Simulation summary

crystal  symmetry  method  remark  result
Gd2Si4CN6  P2_1/c, #14  r2SCAN shifted to the HSE06 gap  -  refractive index at long wavelengths 2.25; electronic permittivity 5.06; refractive index at 589 nm 2.31; birefringence at long wavelengths 0.028; birefringence at 589 nm 0.031; Abbe number 30
Rb2BeSe2  Ibam, #72  r2SCAN+rVV10 shifted to the HSE06 gap  -  refractive index at long wavelengths 2.01; electronic permittivity 4.04; refractive index at 589 nm 2.09; birefringence at long wavelengths 0.064; birefringence at 589 nm 0.072; Abbe number 18
RbHgF  P4/nmm  r2SCAN+rVV10 shifted to the HSE06 gap  -  refractive index at long wavelengths 2.47; electronic permittivity 6.10; refractive index at 589 nm 3.17; birefringence at long wavelengths 0.625; birefringence at 589 nm 1.437; onset of direct absorption at 1 per μm 1.94 eV
Bi3In5O12  Ia-3d  r2SCAN shifted to the HSE06 gap with spin–orbit coupling  -  refractive index at long wavelengths 2.29; electronic permittivity 5.25; refractive index at 589 nm 2.41; Abbe number 13; onset of direct absorption at 1 per μm 3.42 eV; calculated onset above band gap 0.12 eV
Sm3Fe5O12 garnet  -  r2SCAN+U shifted to the HSE06 gap  4f levels left out  refractive index at long wavelengths 2.10; electronic permittivity 4.42; refractive index at 589 nm 2.17; Abbe number 20; onset of direct absorption at 1 per μm 3.87 eV; calculated onset above band gap 0.71 eV
Ba2Ni7F18  P-1  r2SCAN+U shifted to the HSE06 gap  -  refractive index at long wavelengths 1.56; electronic permittivity 2.44; refractive index at 589 nm 1.57; birefringence at long wavelengths 0.013; birefringence at 589 nm 0.014; Abbe number 74
BaMn2Si2O7  C2/c, #15  r2SCAN+U shifted to the HSE06 gap  -  refractive index at long wavelengths 1.71; electronic permittivity 2.93; refractive index at 589 nm 1.73; birefringence at long wavelengths 0.024; birefringence at 589 nm 0.026; Abbe number 52
CaW2O6  C2/m, #12  r2SCAN+U shifted to the HSE06 gap  -  refractive index at long wavelengths 2.22; electronic permittivity 4.92; refractive index at 589 nm 2.36; birefringence at long wavelengths 0.445; birefringence at 589 nm 0.644; onset of direct absorption at 1 per μm 1.84 eV
Tc2O7  Pbca  r2SCAN+rVV10 shifted to the HSE06 gap  -  refractive index at long wavelengths 2.21; electronic permittivity 4.87; refractive index at 589 nm 2.31; birefringence at long wavelengths 0.105; birefringence at 589 nm 0.120; Abbe number 16
AgMnCrCl6  P-31c  r2SCAN+U shifted to the HSE06 gap  -  refractive index at long wavelengths 1.97; electronic permittivity 3.89; refractive index at 589 nm 2.06; birefringence at long wavelengths 0.011; birefringence at 589 nm 0.007; Abbe number 12
RbSi  P-43n, #218  r2SCAN shifted to the HSE06 gap  -  refractive index at long wavelengths 2.55; electronic permittivity 6.49; refractive index at 589 nm 3.11; onset of direct absorption at 1 per μm 1.93 eV; calculated onset above band gap 0.01 eV; onset of direct absorption at 10 per μm 2.45 eV
C11H8N2  P-1, #2  r2SCAN+rVV10 shifted to the HSE06 gap  -  refractive index at long wavelengths 1.93; electronic permittivity 3.71; refractive index at 589 nm 2.07; birefringence at long wavelengths 0.747; birefringence at 589 nm 1.004; onset of direct absorption at 1 per μm 3.27 eV
FrGdMo2O8  P2/c, #13  r2SCAN+U shifted to the HSE06 gap  -  refractive index at long wavelengths 1.97; electronic permittivity 3.87; refractive index at 589 nm 2.01; birefringence at long wavelengths 0.027; birefringence at 589 nm 0.027; Abbe number 31
BaPdF5  C2/c, #15  r2SCAN shifted to the HSE06 gap  -  refractive index at long wavelengths 2.00; electronic permittivity 3.98; refractive index at 589 nm 2.26; birefringence at long wavelengths 0.776; birefringence at 589 nm 1.320; onset of direct absorption at 1 per μm 3.00 eV
K2CdNp3O12  C2/m  r2SCAN shifted to the HSE06 gap  -  refractive index at long wavelengths 1.95; electronic permittivity 3.79; refractive index at 589 nm 2.02; birefringence at long wavelengths 0.056; birefringence at 589 nm 0.089; Abbe number 18
NiGaCrO4  Imma, #74  r2SCAN+U shifted to the HSE06 gap  -  refractive index at long wavelengths 2.02; electronic permittivity 4.09; refractive index at 589 nm 2.06; birefringence at long wavelengths 0.035; birefringence at 589 nm 0.039; Abbe number 34